Within PET-OMAD-S (machine-learned potential), Au1 Li2 Sn3 Sr3 (R32) is found to have a maximum zone-centre vibrational frequency of the computational cell of 356.0 cm^-1.
Within DFT (PBEsol), Ba3 Ca1 Sr3 (P6₃/m) is found to have a c33 of 26.19 GPa, a c44 of 6.40 GPa, a VRH Poisson's ratio of 0.255, a longitudinal wave velocity of the polycrystalline aggregate of 2.445 km s⁻¹, a S-wave velocity of the polycrystalline material of 1.402 km s⁻¹ and a ΘD (elastic) of 123.6 K.
AuAgIn4 (P4/mmm) was studied in r2SCAN meta-GGA, where its lattice constant a equals 4.666 Å, its c lattice constant equals 6.569 Å, its crystallographic density Dx equals 8.873 g/cc, its average nearest-neighbor distance equals 2.852 Å and its shortest interatomic distance d_min equals 2.852 Å.
Within r2SCAN meta-GGA, the ordered AlP₀.₅As₀.₅ (110) surface (I4̄2d) (9.8 Å thick) is found to have a valence band maximum below the vacuum level of 5.78 eV.
Cl1 I3 Na2 Sn1 (Amm2) was studied in PET-OMat-S (machine-learned potential), where its V/N equals 37.4 Å^3/atom.
Neutral antisite zinc on the cadmium sublattice in ordered Cd₀.₂₅Zn₀.₇₅Te (P1) (relative to the pure elements, supercell of 32 atoms) was studied in PET-OMat-S (machine-learned potential), where its formation energy E_f equals -0.07 eV.
Within HISS, the La1 Mg5 Y2 (100) surface (I4/mmm) (5.3 Å thick) (remark: doubtful: it includes the strain energy of another functional's geometry) is found to have a surface formation energy of 0.93 J/m^2.
Neutral antisite indium on the aluminum sublattice in ordered In₀.₇₅Al₀.₂₅N (Pmn2₁) (32 atoms per supercell) was studied in DD-RSH-CAM, where its calculated largest eigenvalue gap in the neighborhood of the Fermi level equals 1.469 eV and its calculated occupied-unoccupied gap equals 1.469 eV.
Within HSE06 hybrid DFT, neutral antisite barium on the strontium sublattice in ordered Ba₀.₅Sr₀.₅Zn (R3m) (relative to the pure elements, supercell of 28 atoms) (remark: doubtful: it includes the strain energy of another functional's geometry) is found to have a formation energy E_f of 0.02 eV.
Zirconium substituting for tungsten in Ge1 V6 W1 (Pm3̄) (site fraction 1/4) was studied in HISS, where its density of electronic states g(E) within roughly 0.4 eV on either side of the Fermi level equals 0.489 states/eV per atom.
Within HSE06 hybrid DFT, delafossite PdCoO2 (R-3m) is found to have a density of electronic states g(E) within roughly 0.4 eV on either side of the Fermi level of 0.080 states/eV per atom.
Se substituting for S (site 2 of 3) in NbW2S3Te3 (Cm) (1 in 9) was studied in HSE06 hybrid DFT (remark: doubtful: it includes the strain energy of another functional's geometry), where its substitution energy equals 0.38 eV.